{"formula": "Li3BaMg", "sg": "C2", "xc": "r2SCAN", "crystallographic density Dx [g/cm^3]": 2.01, "atomisation energy per atom [eV atom⁻¹]": 1.70}
{"formula": "In(OH)₃ (indium hydroxide)", "sg": "No. 9", "xc": "PBEsol", "crystallographic density Dx [g/cm^3]": 4.64, "experiment": "In(OH)3 (Im-3): density 4.33 g/cm³"}
{"formula": "AuICl", "sg": "No. 15", "xc": "r2SCAN", "crystallographic density Dx [g/cm^3]": 5.58, "decomposition energy (negative if stable) [meV atom⁻¹]": 36, "atomisation energy per atom [eV atom⁻¹]": 2.21}
{"formula": "PtScSi₂", "sg": "No. 62", "xc": "r2SCAN", "crystallographic density Dx [g/cm^3]": 7.25, "decomposition energy (negative if stable) [meV atom⁻¹]": 50, "atomisation energy per atom [eV atom⁻¹]": 5.66, "density of states at the Fermi level [per eV per atom]": 0.37}
{"formula": "Mo₅Si₂N₈", "sg": "No. 160", "xc": "r2SCAN", "crystallographic density Dx [g/cm^3]": 6.95, "atomisation energy per atom [eV atom⁻¹]": 5.77, "density of states at the Fermi level [per eV per atom]": 0.34}
{"formula": "CoCuSe₂Br₄", "sg": "No. 5", "xc": "r²SCAN+rVV10", "crystallographic density Dx [g/cm^3]": 5.11, "decomposition energy (negative if stable) [meV atom⁻¹]": 55, "atomisation energy per atom [eV atom⁻¹]": 2.89}
{"formula": "NaMn₂O₄H", "sg": "No. 2", "xc": "r²SCAN+U+rVV10", "crystallographic density Dx [g/cm^3]": 4.13, "decomposition energy (negative if stable) [meV atom⁻¹]": 17}
{"formula": "UO₃ (uranium trioxide)", "sg": "No. 225", "xc": "r2SCAN", "crystallographic density Dx [g/cm^3]": 12.30, "atomisation energy per atom [eV atom⁻¹]": 6.02, "experiment": "UO3 (monoclinic): density 8.25 g/cm³"}
{"formula": "CeLi₂Cl₆", "sg": "No. 162", "xc": "r²SCAN+rVV10", "crystallographic density Dx [g/cm^3]": 2.83, "decomposition energy (negative if stable) [meV atom⁻¹]": 20, "atomisation energy per atom [eV atom⁻¹]": 3.92}
{"formula": "HfWO5", "sg": "Cmcm", "xc": "PBE", "crystallographic density Dx [g/cm^3]": 5.28, "decomposition energy (negative if stable) [meV atom⁻¹]": -8, "atomisation energy per atom [eV atom⁻¹]": 7.08}
{"formula": "Cu₇BaK₃S₆", "sg": "No. 12", "xc": "r2SCAN", "crystallographic density Dx [g/cm^3]": 4.08, "decomposition energy (negative if stable) [meV atom⁻¹]": -8, "atomisation energy per atom [eV atom⁻¹]": 3.79}
{"formula": "TaHfAlO₆", "sg": "No. 2", "xc": "PBE", "crystallographic density Dx [g/cm^3]": 7.94, "atomisation energy per atom [eV atom⁻¹]": 7.12}
{"formula": "bismite (bismuth oxide)", "xc": "PBE", "crystallographic density Dx [g/cm^3]": 9.28, "decomposition energy (negative if stable) [meV atom⁻¹]": 72, "atomisation energy per atom [eV atom⁻¹]": 4.01, "experiment": "density 9.37 g/cm³ (bismite), cohesive energy 1735.6 kJ/mol (298 K, enthalpy of atomisation at 298.15 K)"}
{"formula": "Bi₄Te₃S₃", "sg": "No. 160", "xc": "r²SCAN+D4", "crystallographic density Dx [g/cm^3]": 7.14, "decomposition energy (negative if stable) [meV atom⁻¹]": 14}
{"formula": "MnCoCuF₆", "sg": "No. 5", "xc": "r²SCAN+U", "crystallographic density Dx [g/cm^3]": 4.56, "decomposition energy (negative if stable) [meV atom⁻¹]": 58}
{"formula": "RePbO₄Cl", "sg": "No. 176", "xc": "r²SCAN+rVV10", "crystallographic density Dx [g/cm^3]": 6.43, "decomposition energy (negative if stable) [meV atom⁻¹]": 61, "atomisation energy per atom [eV atom⁻¹]": 5.04}
{"formula": "Na₂C₃O₇", "sg": "No. 11", "xc": "r2SCAN", "crystallographic density Dx [g/cm^3]": 1.96, "decomposition energy (negative if stable) [meV atom⁻¹]": 47, "atomisation energy per atom [eV atom⁻¹]": 5.32}
{"formula": "VFeMnTe₃", "sg": "No. 160", "xc": "PBE", "crystallographic density Dx [g/cm^3]": 6.74, "decomposition energy (negative if stable) [meV atom⁻¹]": 206, "atomisation energy per atom [eV atom⁻¹]": 3.59, "density of states at the Fermi level [per eV per atom]": 1.31}
{"formula": "CsHgBr3", "sg": "P3121", "xc": "r²SCAN+rVV10", "crystallographic density Dx [g/cm^3]": 5.30, "decomposition energy (negative if stable) [meV atom⁻¹]": -10, "atomisation energy per atom [eV atom⁻¹]": 2.38}
{"formula": "Ni₂CoCa", "sg": "No. 166", "xc": "r2SCAN", "crystallographic density Dx [g/cm^3]": 6.15, "decomposition energy (negative if stable) [meV atom⁻¹]": 68, "atomisation energy per atom [eV atom⁻¹]": 4.05, "density of states at the Fermi level [per eV per atom]": 0.79}
{"formula": "NaCoPt2O6", "sg": "R3", "xc": "r2SCAN", "crystallographic density Dx [g/cm^3]": 7.13, "decomposition energy (negative if stable) [meV atom⁻¹]": 15, "atomisation energy per atom [eV atom⁻¹]": 4.44}
{"formula": "VLiF₃", "sg": "No. 161", "xc": "r2SCAN", "crystallographic density Dx [g/cm^3]": 3.53, "decomposition energy (negative if stable) [meV atom⁻¹]": 23, "atomisation energy per atom [eV atom⁻¹]": 4.85}
{"formula": "RbNa7Co2O6", "sg": "C2/m", "xc": "r2SCAN", "crystallographic density Dx [g/cm^3]": 3.08, "decomposition energy (negative if stable) [meV atom⁻¹]": -4, "atomisation energy per atom [eV atom⁻¹]": 3.56}
{"formula": "GaLaOS₂", "sg": "No. 57", "xc": "r2SCAN", "crystallographic density Dx [g/cm^3]": 5.16, "decomposition energy (negative if stable) [meV atom⁻¹]": 13, "atomisation energy per atom [eV atom⁻¹]": 5.26}